First-principles data

Q: What does r2SCAN ΔSCF give for a Ga atom (neighbours O at 1.83, 1.88 and 1.89 Å; H at 1.58 Å; nearest metal In at 3.07 Å; 1.58 Å from the defect) at an O vacancy holding two H (charge 0; as two H on metals; the missing O was bonded to 2 In and 2 Ga; nearest metals Ga at 1.6 Å, Ga at 1.9 Å, In at 2.9 Å, In at 3.4 Å and In at 3.5 Å) in amorphous indium gallium zinc oxide with an atomic ratio of In:Ga:Zn = 3:2:1 (remark: not checked against measurements; a learned potential made the glass; includes a lasting rearrangement of the glass)?
A: The core-level Ga 2p binding-energy shift (relative to its element's mean in the defect-free film) is 0.12 eV.

Task: estimate the r2SCAN ΔSCF result for a Ga atom (with a share of the trapped electrons; neighbours O at 1.84, 1.93 and 2.10 Å; nearest metal Ga at 2.49 Å; 1.67 Å from the defect) at an O vacancy (charge 0; the missing O was bonded to 3 Ga; nearest metals Ga at 1.2 Å, Ga at 1.7 Å, Ga at 2.6 Å, Ga at 3.1 Å and Ga at 3.1 Å) in amorphous gallium-zinc oxide (5:1 Ga:Zn) (remark: not checked against measurements; a learned potential made the glass; includes a lasting rearrangement of the glass).
Answer: core-level Ga 2p binding-energy shift (relative to its element's mean in the defect-free film) -0.22 eV

Q: What does r2SCAN ΔSCF on HSE06 geometries give for a Ga atom (bonded to 3 O at 1.84 to 1.97 Å; 1.5 Å from the defect's centre; 3.8 Å into the amorphous InGaZn4O7 from the interface) at an O vacancy (charge 0; 2.7 Å into the amorphous InGaZn4O7 from the interface) in a stack of amorphous HfO2 on amorphous InGaZn4O7 (remark: atoms' shifts narrowly missed their lab check; one small model of the interface)?
A: The core-level Ga 2p binding-energy shift (relative to the same atom without the defect) is -0.34 eV.

Q: What does LAK ΔSCF on r2SCAN geometries give for a Ga atom (neighbours O at 1.89, 1.94, 1.94 and 1.97 Å; H at 1.65 Å; nearest metal Ga at 2.79 Å; 1.65 Å from the defect) at interstitial H (charge -1; as H on metal; nearest metals Ga at 1.7 Å, Ga at 1.8 Å, Ga at 2.6 Å, Ga at 2.9 Å and Ga at 3.2 Å) in Ga$_{2}$O$_{3}$ in the amorphous phase (remark: not checked against measurements; a learned potential made the glass; usually not the lowest form at this charge; without the cell's charged background, about 0.2 eV higher per unit of positive charge)?
A: The core-level Ga 2p binding-energy shift (relative to its element's mean in the defect-free film) is -0.35 eV.

Task: estimate the LAK ΔSCF on r2SCAN geometries result for the metal atom (of those within 4 Å) whose 1s level changes most at an O vacancy (charge +2) in amorphous indium gallium zinc oxide with an atomic ratio of In:Ga:Zn = 1:4:1 (remark: not checked against measurements; a learned potential made the glass; without the cell's charged background, about 0.2 eV higher per unit of positive charge; most sites include a lasting rearrangement of the glass).
Answer: core-level Ga 2p binding-energy shift (relative to its element's mean in the defect-free film, mean over 21 sites where that is Ga) 0.40 eV, core-level Ga 2p binding-energy shift (relative to its element's mean in the defect-free film, lowest of 21 sites where that is Ga) -0.67 eV, core-level Ga 2p binding-energy shift (relative to its element's mean in the defect-free film, highest of 21 sites where that is Ga) 1.34 eV, core-level Ga 2p binding-energy shift (relative to its element's mean in the defect-free film, mean over the 16 sites where it's bonded to 4 O) 0.40 eV, core-level Ga 2p binding-energy shift (relative to its element's mean in the defect-free film, mean over the 4 sites where it's bonded to 5 O) 0.15 eV and core-level Zn 2p binding-energy shift (relative to its element's mean in the defect-free film, mean over 8 sites where that is Zn) 0.45 eV

Q: What does HSE06 ΔSCF on r2SCAN geometries give for a Ga atom (with a share of the trapped electrons; neighbours O at 1.85, 1.88 and 1.89 Å; nearest metal Ga at 2.47 Å; 1.59 Å from the defect) at an O vacancy (charge 0; the missing O was bonded to 1 In and 2 Ga; nearest metals Ga at 1.6 Å, Ga at 1.6 Å, In at 2.9 Å, Ga at 3.1 Å and Zn at 3.1 Å) in amorphous In-Ga-Zn oxide (In:Ga:Zn = 1:2:1) (remark: not checked against measurements; a learned potential made the glass)?
A: The core-level Ga 2p binding-energy shift (relative to its element's mean in the defect-free film) is -0.73 eV.

Task: estimate the r2SCAN ΔSCF result for a Ga atom (with a share of the trapped electrons; neighbours O at 1.91, 1.91 and 1.98 Å; nearest metal In at 2.68 Å; 2.96 Å from the defect) at interstitial H (charge -1; as a hydroxyl; nearest metals Ga at 2.4 Å, Zn at 2.4 Å, In at 2.7 Å, Ga at 3.0 Å and Ga at 3.0 Å) in amorphous indium gallium zinc oxide with an atomic ratio of In:Ga:Zn = 1:3:2 (remark: not checked against measurements; a learned potential made the glass; metals trap two of the electrons, and in HSE06 such forms are almost never as stable as charge +1; without the cell's charged background, about 0.2 eV higher per unit of positive charge).
Answer: core-level Ga 2p binding-energy shift (relative to its element's mean in the defect-free film) -0.71 eV

Q: What does HSE06 ΔSCF on r2SCAN geometries give for a Ga atom (neighbours O at 1.82, 1.84, 1.90 and 1.94 Å; nearest metal Zn at 2.84 Å; 3.3 Å from the defect) at interstitial H (charge +1; as a hydroxyl; nearest metals Ga at 2.3 Å, Ga at 2.6 Å, Ga at 2.7 Å, Ga at 3.1 Å and Ga at 3.3 Å) in amorphous gallium-zinc oxide (2:1 Ga:Zn) (remark: not checked against measurements; a learned potential made the glass; includes a lasting rearrangement of the glass; without the cell's charged background, about 0.2 eV higher per unit of positive charge)?
A: The core-level Ga 2p binding-energy shift (relative to its element's mean in the defect-free film) is 0.24 eV.

Task: estimate the HSE06 ΔSCF on r2SCAN geometries result for a Ga atom (neighbours O at 1.86, 1.92 and 2.05 Å; H at 1.71 Å; nearest metal Ga at 2.58 Å; 1.43 Å from the defect) at an O vacancy holding one H (charge -1; as H on metal; the missing O was bonded to 2 Ga and 1 Zn; nearest metals Ga at 1.4 Å, Ga at 1.6 Å, Zn at 1.7 Å, Zn at 3.2 Å and Zn at 3.3 Å) in amorphous gallium-zinc oxide (1:5 Ga:Zn) (remark: not checked against measurements; a learned potential made the glass; it may ionize in a larger cell; metals trap two of the electrons, and in HSE06 such forms are almost never as stable as charge +1; without the cell's charged background, about 0.2 eV higher per unit of positive charge).
Answer: core-level Ga 2p binding-energy shift (relative to its element's mean in the defect-free film) -0.37 eV

Q: What does r2SCAN ΔSCF give for a Ga atom (neighbours O at 1.86, 1.87, 1.88, 2.09 and 2.15 Å; nearest metal Zn at 2.90 Å; 2.61 Å from the defect) at interstitial H (charge +1; as a hydroxyl; nearest metals Ga at 2.4 Å, Zn at 2.6 Å, Zn at 2.6 Å, Ga at 2.6 Å and Zn at 2.7 Å) in amorphous Ga-Zn oxide (Ga:Zn = 1:1) (remark: not checked against measurements; a learned potential made the glass; without the cell's charged background, about 0.2 eV higher per unit of positive charge)?
A: The core-level Ga 2p binding-energy shift (relative to its element's mean in the defect-free film) is 0.52 eV.

Q: What does HSE06 ΔSCF give for a Ga atom (bonded to 3 O at 1.77 to 1.86 Å and 1 N at 2.10 Å; bonded to the added N; 4.2 Å into the amorphous InGaZnO4 from the interface) at an O vacancy with added N (charge +5; 3.5 Å into the amorphous InGaZnO4 from the interface) in a stack of all-amorphous Al$_{2}$O$_{3}$-on-InGaZnO$_{4}$ stack (remark: atoms' shifts narrowly missed their lab check; one small model of the interface; includes a wider rearrangement of the stack; an unsure alignment; atoms move off their sites; the defect has rebonded away from its first site)?
A: The core-level Ga 2p binding-energy shift (relative to the mean line inside the amorphous InGaZnO4 without the defect) is 1.29 eV.

Task: estimate the r2SCAN ΔSCF result for a Ga atom (with a share of the trapped electrons; neighbours O at 1.95, 1.96, 1.97 and 2.01 Å; nearest metal Ga at 2.50 Å; 1.85 Å from the defect) at an O vacancy (charge 0; the missing O was bonded to 4 Ga; nearest metals Ga at 1.9 Å, Ga at 1.9 Å, Ga at 2.4 Å, Ga at 2.8 Å and Ga at 3.1 Å) in amorphous indium-gallium oxide (1:5 In:Ga) (remark: not checked against measurements; a learned potential made the glass; includes a lasting rearrangement of the glass).
Answer: core-level Ga 2p binding-energy shift (relative to its element's mean in the defect-free film) -0.81 eV

Task: estimate the r2SCAN ΔSCF on HSE06 geometries result for a Ga atom (bonded to 4 O at 1.85 to 1.93 Å; 2.4 Å from the defect's centre; 1.2 Å into the amorphous In3GaZn2O8 from the interface) at an O vacancy (charge 0; 0.6 Å into the amorphous In3GaZn2O8 from the interface) in a stack of all-amorphous Al$_{2}$O$_{3}$-on-In$_{3}$GaZn$_{2}$O$_{8}$ stack (remark: atoms' shifts narrowly missed their lab check; one small model of the interface).
Answer: core-level Ga 2p binding-energy shift (relative to the mean line inside the amorphous In3GaZn2O8 without the defect) 0.41 eV

Q: What does HSE06 ΔSCF give for a Ga atom (bonded to 4 N at 1.93 to 1.95 Å; 3.0 Å from the defect's centre; 3.3 Å into the Al0.25Ga0.75N from the interface at the metal face (0001) of Al0.25Ga0.75N) at interstitial H (charge +1; 1.4 Å into the Al0.25Ga0.75N from the interface at the metal face (0001) of Al0.25Ga0.75N) in a stack of Al$_{0.25}$Ga$_{0.75}$N with Si$_{3}$N$_{4}$ films on its polar faces (remark: atoms' shifts narrowly missed their lab check; one small model of the interface)?
A: The core-level Ga 2p binding-energy shift (relative to the mean line inside the Al0.25Ga0.75N without the defect) is 0.25 eV.

Task: estimate the HSE06 ΔSCF on r2SCAN geometries result for a Ga atom (neighbours O at 1.84, 1.89 and 1.91 Å; H at 1.52 Å; nearest metal Ga at 2.68 Å; 1.52 Å from the defect) at an O vacancy holding one H (charge -1; as H on metal; the missing O was bonded to 2 In and 2 Ga; nearest metals In at 1.8 Å, Ga at 2.0 Å, In at 2.1 Å, Ga at 2.5 Å and Ga at 3.7 Å) in amorphous indium-gallium oxide (1:2 In:Ga) (remark: not checked against measurements; a learned potential made the glass; metals trap two of the electrons, and in HSE06 such forms are almost never as stable as charge +1; without the cell's charged background, about 0.2 eV higher per unit of positive charge).
Answer: core-level Ga 2p binding-energy shift (relative to its element's mean in the defect-free film) -0.14 eV

Task: estimate the r2SCAN ΔSCF result for the $\mathrm{V_{N}}$-$\mathrm{Zn_{Ga}}$ associate in GaN (charge 0, atom: Ga with 3 N at 1.95 to 1.96 Å, 1.9 Å from the defect) (remark: such values missed their lab check, which had only other elements).
Answer: core-level Ga 2p binding-energy shift (relative to the perfect crystal) 0.20 eV, initial-state part of the Ga 2p shift (relative to the perfect crystal) 0.57 eV and final-state (screening) part of the Ga 2p shift (relative to the perfect crystal) -0.37 eV

Q: What does HSE06 ΔSCF on r2SCAN geometries give for the $\mathrm{Ga_{Si}}$-$\mathrm{F_{C}}$ associate in 4H-SiC in P6$_{3}$mc, no. 186 (4H polytype, charge 0, on the Si site with 4 C at 1.89 to 1.90 Å and the C site with 4 Si at 1.89 Å, atom: Ga with 3 C at 1.94 to 1.95 Å and 1 F at 2.07 Å, part of the defect) (remark: such values missed their lab check, which had only other elements)?
A: The core-level Ga 2p binding-energy shift (relative to Ga on Si's site at charge -1) is 1.29 eV.

Q: What does r2SCAN ΔSCF give for a metal with a share of the trapped electrons at an O vacancy holding one H (charge -1; with two electrons trapped on metals) in amorphous In-Ga-Zn oxide (In:Ga:Zn = 1:3:6) (remark: not checked against measurements; a learned potential made the glass; without the cell's charged background, about 0.2 eV higher per unit of positive charge; some sites may ionize in a larger cell; some sites aren't minima in HSE06; some sites include a lasting rearrangement of the glass; most sites are probably less stable than at charge +1)?
A: The core-level Ga 2p binding-energy shift (relative to its element's mean in the defect-free film, mean over 23 sites where that is Ga) is -0.56 eV, the core-level Ga 2p binding-energy shift (relative to its element's mean in the defect-free film, lowest of 23 sites where that is Ga) is -1.01 eV and the core-level Ga 2p binding-energy shift (relative to its element's mean in the defect-free film, highest of 23 sites where that is Ga) is -0.13 eV.

Q: What does PBEsol ΔSCF on HSE06 geometries give for a Ga atom (bonded to 1 O at 1.84 Å and 3 N at 1.94 Å; bonded to the added O; 1.1 Å into the Al0.25Ga0.75N from the interface at the Ga face (0001) of Al0.25Ga0.75N) at a Ga dangling bond (backed by three N) with added OH (charge 0; 0.3 Å into the amorphous Al2O3 from the interface at the Ga face (0001) of Al0.25Ga0.75N) in a stack of Al$_{2}$O$_{3}$/Al$_{0.25}$Ga$_{0.75}$N(0001) interface (remark: atoms' shifts narrowly missed their lab check; one small model of the interface; the glass has partly ordered)?
A: The core-level Ga 2p binding-energy shift (relative to the same atom without the defect) is 0.39 eV, the initial-state part of the Ga 2p shift (relative to the same atom without the defect) is 0.15 eV and the final-state (screening) part of the Ga 2p shift (relative to the same atom without the defect) is 0.24 eV.

Task: estimate the PBEsol ΔSCF on HSE06 geometries result for a Ga atom (bonded to 3 N at 1.88 to 1.89 Å and 1 F at 2.19 Å; bonded to the added F; 0.9 Å into the GaN from the interface at the Ga face (0001) of GaN) at an N vacancy with added F (charge +2; 1.6 Å into the GaN from the interface at the Ga face (0001) of GaN) in a stack of pseudomorphic Al0.25Ga0.75N on GaN(0001) (remark: atoms' shifts narrowly missed their lab check; one small model of the interface; the alloy is an ordered stand-in).
Answer: core-level Ga 2p binding-energy shift (relative to the same atom without the defect) 1.41 eV, initial-state part of the Ga 2p shift (relative to the same atom without the defect) 1.39 eV and final-state (screening) part of the Ga 2p shift (relative to the same atom without the defect) 0.02 eV

Task: estimate the LAK ΔSCF on r2SCAN geometries result for a Ga atom (neighbours O at 1.82, 1.82, 1.85 and 1.88 Å; nearest metal Zn at 2.95 Å; 2.29 Å from the defect) at interstitial H (charge +1; as a hydroxyl; nearest metals Ga at 2.3 Å, Ga at 2.5 Å, Ga at 2.5 Å, Ga at 2.9 Å and Zn at 3.0 Å) in amorphous indium gallium zinc oxide with an atomic ratio of In:Ga:Zn = 2:3:1 (remark: not checked against measurements; a learned potential made the glass; includes a lasting rearrangement of the glass; without the cell's charged background, about 0.2 eV higher per unit of positive charge).
Answer: core-level Ga 2p binding-energy shift (relative to its element's mean in the defect-free film) 0.57 eV

Task: estimate the PBEsol ΔSCF on r2SCAN geometries result for the $\mathrm{V_{P}}$-$\mathrm{V_{Ga}}$ associate in GaP (charge 0, atom: Ga with 3 P at 2.29 to 2.31 Å, 2.9 Å from the defect) (remark: such values missed their lab check, which had only other elements; one k-point can split like atoms by about 0.3 eV; less sure, as charge may have moved towards the hole).
Answer: core-level Ga 2p binding-energy shift (relative to the perfect crystal) 0.63 eV

Task: estimate the PBEsol ΔSCF on r2SCAN geometries result for Ca on Ga's site in zinc-blende GaAs in F-43m (charge -1, atom: Ga with 4 As at 2.40 to 2.47 Å, 4.1 Å from the defect) (remark: such values missed their lab check, which had only other elements; one k-point can split like atoms by about 0.3 eV).
Answer: core-level Ga 2p binding-energy shift (relative to the perfect crystal) -0.25 eV

Q: What does r2SCAN ΔSCF on HSE06 geometries give for a Ga atom (bonded to 2 O at 1.90 to 2.04 Å and 2 N at 1.92 to 1.93 Å; bonded to the added O; 0.8 Å into the GaN from the interface at the Ga face (0001) of GaN) at an N vacancy with added O (charge +1; 1.5 Å into the GaN from the interface at the Ga face (0001) of GaN) in a stack of Al$_{2}$O$_{3}$/GaN(0001) interface (remark: atoms' shifts narrowly missed their lab check; one small model of the interface; the glass has partly ordered)?
A: The core-level Ga 2p binding-energy shift (relative to the mean line inside the GaN without the defect) is 1.32 eV.